Simulation summary

At the DFT-r2SCAN level, the (201) surface of orthorhombic zirconium(IV) nitride (Zr3N4) (Cmmm) shows a surface energy of 0.90 J m-2.
Measurements on Sc2O3 (cubic, Ia-3) find a band gap of 6.0 eV. According to DFT-HSE06, orthorhombic scandium oxide (Sc2O3) (Pna21) has a computed direct band gap of 6.03 eV.
At the DFT-r2SCAN level, monoclinic Ag2 Mg1 Si1 Te4 (Pc) shows a κL along a at 300 K (BTE, r2SCAN) of 0.82 W/m·K, a phonon thermal conductivity along b at 300 K from r²SCAN Boltzmann transport calculations of 0.73 W/m·K, a κL along c at 300 K (r2SCAN-BTE) of 0.88 W/m·K, a Λ at κ_cum/κL = 0.5 (r2SCAN phonon BTE, 300 K) of 66.2 nm, an average lattice thermal conductivity κL at 300 K without isotope scattering (Boltzmann transport equation, r2SCAN) of 0.82 W/m·K and a proportion of the scattering of heat-conducting phonons due to four-phonon processes at 300 K with the r²SCAN meta-GGA of 25 %.
At the r2SCAN+U level, Li2CrO3 (Fddd) shows a largest local moment of 1.67 μB, a Js of 0.00 T and an energy gain of the FM state over the most stable alternative spin configuration of -9 meV per magnetic atom.
At the r2SCAN+rVV10 level, the (10-10) surface of trigonal In5 P6 Tl1 (P31m) shows a surface energy of 0.72 J m-2.
According to DFT-r2SCAN, the (110) surface of orthorhombic As1 Ir4 Si3 (Cmc21) has a vacuum work function of 5.03 eV.
At the Meep, on r2SCAN with the gap of HSE06 level, In2MoO6 (Pbcn) shows a wire-grid extinction ratio (ER) at λ = 248 nm of 34.3 dB and a 248 nm transmittance as a wire-grid polarizer of 44 %.
In experiments on FeNi (Fm-3m), the resistivity is 45 μΩ cm. At the phonons alone in PBEsol, with the spins held in order, at 300 K level, L10 FeNi (P4/mmm) shows a phonon-limited electrical resistivity at 300 K of 2.68 μΩ·cm and an electron mean free path due to electron-phonon scattering at 300 K of 47.9 nm.